r²SCANh predicts that Ag2 Ge1 Hg1 Se3 Te1 (No. 1) has a net magnetic moment μ of 0.0 Bohr magnetons per atom.

DFT (r2SCAN) predicts that C4 Hf2 Ti3 (No. 12) has a bulk modulus B0 of 204 GPa.

Boltzmann equation in r²SCAN+rVV10 gives In1 Li1 S4 Zn2 (No. 121) a relative coherence contribution to the lattice thermal conductivity at 300 K (BTE, r2SCAN) of 0.72 %, a max/min LTC anisotropy at 300 K (DFT-r2SCAN + BTE) of 1.03, a lowest principal lattice thermal conductivity at 300 K from the phonon Boltzmann equation with r2SCAN force constants of 12.73 W/mK, an average relative linewidth ⟨Γ/ω⟩ at 300 K from the r2SCAN phonon Boltzmann equation of 1.12 % and a lattice thermal conductivity (κxx + κyy + κzz)/3 at 300 K (r2SCAN, BTE) of 13.02 W/mK.

DFT (r2SCAN) predicts that Al4 Hf1 Mg1 (No. 216) has a cell volume per atom of 18 A^3/atom.

DFT (r2SCAN) gives Na7 Tl1 (No. 225) a bulk modulus B0 of 10 GPa.

AMSET without the carriers' screening of phonons (r²SCAN's bands fitted to HSE06's, with spin-orbit coupling) predicts that Sc2 Sn1 Te4 (No. 62) (temperature: 300, bands: hse06, carriers: holes, doping: 19) has a μh (AMSET, 300 K) of 10 cm²/(V s), an AMSET hole mobility along the second-best axis at 300 K of 7 cm²/(V s), a relative contribution of polar optical phonons to hole scattering in the pure crystal at 300 K of 97 %, a Fröhlich scattering rate for holes in the pristine material at 300 K of 176.6 per ps, a μh (p = 10¹⁹ cm⁻³, 300 K, AMSET) of 10 cm²/(V s) and a hole conductivity σp from AMSET (10¹⁹ holes/cm³, 300 K) of 16 S/cm.

r²SCANh, of the electrons alone, at long wavelengths gives Ge1 Na3 Te3 (No. 14) a birefringence magnitude of 0.089 and an index of refraction of 2.327.

DFT (r2SCAN) predicts that Co5Al4Ge (R-3m) has a maximum local moment m_max of 0.74 μB, a saturation magnetization of 0.00 T, a spin polarization ratio at the Fermi energy (absolute value) of 0.00 % and a ferromagnetic stabilization energy relative to the lowest competing magnetic order of -19 meV per magnetic atom.